Task: estimate the vdW-DF3-opt1 result for BePbZn2S4 (I-42m).
Answer: formation energy -0.79 eV/atom

Q: What does r²SCAN give for ZnIn3AsTe4 (P1)?
A: The formation energy is -0.48 eV/atom.

Q: What does HSE06 give for CHfNTa (Pmma, #51) (remark: doubtful: it includes the strain energy of another functional's geometry)?
A: The formation energy is -1.04 eV/atom.

Task: estimate the PET-OMat-S (machine-learned potential) result for KZnAs (P63/mmc).
Answer: formation energy -0.47 eV/atom

Q: What does HSE06 give for AsNiTe (P3m1, #156) (remark: doubtful: it includes the strain energy of another functional's geometry)?
A: The formation energy is -0.16 eV/atom.

Task: estimate the HSE06 result for CNO$_2$Y$_4$ (I4/mmm, #139) (remark: doubtful: it includes the strain energy of another functional's geometry).
Answer: formation energy -2.16 eV/atom

Task: estimate the OFR2 result for MgLu2Ag (Fm-3m).
Answer: formation energy -0.12 eV/atom

Task: estimate the rVV10 result for GaNaS$_2$ (I-42d, #122) (remark: doubtful: it includes the strain energy of another functional's geometry).
Answer: formation energy -1.07 eV/atom

Q: What does LDA give for Mo2PtNi (Pmmm)?
A: The formation energy is -0.18 eV/atom.

Task: estimate the LDA result for As$_5$P$_3$ (P3m1, #156) (remark: doubtful: it relaxed to a cell whose proportions differ from the given one's by over 8%).
Answer: formation energy 0.10 eV/atom

Q: What does HSE06 give for F$_6$GaSb (R-3, #148)?
A: The formation energy is -2.51 eV/atom.

Q: What does HSE06 give for ordered Ba$_{0.5}$Sr$_{0.5}$NiO$_3$ (Fm-3m, #225) (remark: doubtful)?
A: The formation energy is -1.46 eV/atom.

Task: estimate the PET-MAD-S 1.6 (machine-learned potential) result for F$_6$GeLiNa (P312, #149).
Answer: formation energy -2.97 eV/atom

Q: What does MACE-MPA-0 (machine-learned potential) give for Ca$_2$GaO$_6$Sb (I4/m, #87)?
A: The formation energy is -2.36 eV/atom.

Q: What does r2SCAN+rVV10 give for BaNiSn$_3$ (I4mm, #107)?
A: The formation energy is -0.53 eV/atom.

Q: What does rev-vdW-DF2 give for AlGa$_5$InSb$_7$ (R3m, #160) (remark: doubtful: it includes the strain energy of another functional's geometry)?
A: The formation energy is -0.11 eV/atom.

Q: What does GGA-PBEsol give for Co$_4$Fe$_3$Mn (Im-3m, #229)?
A: The formation energy is -0.02 eV/atom.

Task: estimate the PET-OMat-S+D3(BJ) (machine-learned potential) result for Al$_2$As$_3$B$_2$P (Cm, #8).
Answer: formation energy -0.05 eV/atom

Task: estimate the optPBE-vdW result for FeMnO$_3$ (R-3, #148).
Answer: formation energy -1.72 eV/atom

Task: estimate the WC result for Pd$_3$TaTi$_4$ (P4/mmm, #123) (remark: doubtful: it includes the strain energy of another functional's geometry).
Answer: formation energy -0.41 eV/atom

Q: What does SevenNet-l3i5+D3(BJ) (machine-learned potential) give for ordered Rb$_{0.6}$K$_{0.4}$I (Immm, #71)?
A: The formation energy is -1.70 eV/atom.

Q: What does SevenNet-l3i5+D3(BJ) (machine-learned potential) give for ordered HfTeSe$_{0.5}$S$_{3.5}$ (P1, #1)?
A: The formation energy is -0.85 eV/atom.

Q: What does optB88-vdW give for Li2CaLa3Co3Cu3 (C2) (remark: doubtful: it includes the strain energy of another functional's geometry)?
A: The formation energy is 0.01 eV/atom.

Q: What does r²SCAN give for BiKS$_2$ (P-3m1, #164)?
A: The formation energy is -0.90 eV/atom.

Task: estimate the LDA result for Ga$_5$Pd (P-62m, #189).
Answer: formation energy -0.13 eV/atom

Q: What does HSE06 give for SnGeSe4 (Cmmm)?
A: The formation energy is -0.02 eV/atom.

Task: estimate the RPA@PBEsol result for Fe$_2$InNi$_2$ (R-3m, #166) (remark: doubtful: it includes the strain energy of another functional's geometry).
Answer: formation energy 0.01 eV/atom

Task: estimate the LDA result for GaInSSe$_2$ (Cc, #9).
Answer: formation energy -0.54 eV/atom

Task: estimate the HSE06 result for ordered In$_{0.6}$Al$_{0.4}$P$_{0.4}$As$_{0.6}$ (Imm2, #44).
Answer: formation energy -0.45 eV/atom

Q: What does GGA-PBEsol give for C$_4$TaWZr$_2$ (Pmm2, #25)?
A: The formation energy is -0.15 eV/atom.

Q: What does r2SCAN+rVV10 give for ordered Hg$_{0.5}$Zn$_{0.5}$Se$_{0.75}$Te$_{0.25}$ (Cm, #8)?
A: The formation energy is -0.45 eV/atom.

Task: estimate the PET-OMAD-S (machine-learned potential) result for ordered SiTe$_{1.5}$S$_{0.5}$ (C2, #5) (remark: doubtful: it relaxed to a cell whose proportions differ from the given one's by over 8%).
Answer: formation energy -0.14 eV/atom